Computed values

PBEsol run on O5Ta2 (Cmmm, no. 65), +0.8% (001) biaxial strain finished: theoretical energy gap = 2.0 eV; vs experimental value: O5Ta2 (phase not stated): band gap 4.0 eV (n-type)
r2SCAN run on GeHfN4Si (Pm, no. 6) finished: theoretical energy gap = 2.6 eV
LDA run on AlIn3N4 (Cm) finished: theoretical energy gap = 0.5 eV
HSE06@PBE run on C7Si (P3m1) finished: theoretical energy gap = 2.0 eV
PBEsol run on B6N5P (Cm, no. 8) finished: theoretical energy gap = 1.0 eV
SCAN run on MgW (Cmmm, no. 65) finished: theoretical energy gap = 0.0 eV
HSE06@PBE run on In2GaP3 (Imm2) finished: theoretical energy gap = 1.8 eV
r2SCAN run on LiAuSb (P4/nmm), -1% biaxial strain in the (100) plane finished: theoretical energy gap = 0.0 eV
r2SCAN run on MgZnO2 (P3m1) finished: theoretical energy gap = 2.3 eV; vs experimental value: Mg0.5Zn0.5O (alloy): band gap 4.5 eV (film, metastable solid solution)
PBEsol run on BiPd2Zn (Fm-3m, no. 225), same cell size and shape as Pd2AgBi finished: theoretical energy gap = 0.0 eV
r²SCAN0 run on OPb (Pmn21, no. 31), same cell size and shape as SnO finished: theoretical energy gap = 3.4 eV; vs experimental value: unstrained OPb (phase not stated): band gap 2.8 eV
PBE run on GeLiMg2 (Fm-3m, no. 225) finished: theoretical energy gap = 0.0 eV